At the HSE06 on r2SCAN geometries level, an In atom (bonded to 6 O; 3.38 Å from the defect) at an O vacancy holding two H (charge 0; as two H on metals; the missing O was bonded to 1 In, 1 Ga and 2 Zn; nearest metals Ga at 1.9 Å, Zn at 2.1 Å, Zn at 3.1 Å, In at 3.3 Å and In at 3.4 Å) in a-InGaZnO4 model prepared by cooling at 270 K/ps (remark: such values missed their lab check, which had only other elements; a learned potential made the glass; includes a lasting rearrangement of the glass) shows a quadrupole coupling C_Q of ¹¹⁵In of 153 MHz.